First-principles data

O vacancy with added H and F near the interface of amorphous Al₂O₃ on amorphous InGaZnO₄, 0.7 Å from interface 2 on the amorphous InGaZnO₄ side | HISS (remark: one site in one model; a metastable level in HSE06; the same calculation in HSE06 missed its lab check) | (+1/0) charge transition level above the a-InGaZnO₄ VBM: 1.69 eV
interstitial H near the interface of amorphous SiO2 on amorphous InGaZnO4 (model 2), 0.4 Å into the amorphous SiO2 from interface 2, bonded to 1 O at charge +1, bonded to 1 Zn at charge -1 | TASK (remark: one site in one model; its depth differs with its charge; the same calculation in HSE06 missed its lab check) | (+1/-1) charge transition level above the a-InGaZnO₄ VBM: 2.46 eV